bare θ-TaN(0001), ending in Ta, surface Ta atom (bonded to 3 N, and to O of the adsorbate; level with the adsorbate-free surface's top heavy atom; one of 6 alike) beside reacted RuO4 (split into Ru (on Ta) and 4 × O (on Ta)), at a coverage of 1.12/nm² / RPBE ΔSCF on r2SCAN+rVV10 geometries (remark: its lab check passed, but had no case like this; the surface is metastable, as it has a lower form; other products may be lower) / binding energy offset of the tantalum 4f7/2 photoemission peak from the substrate's own peak: -0.39 eV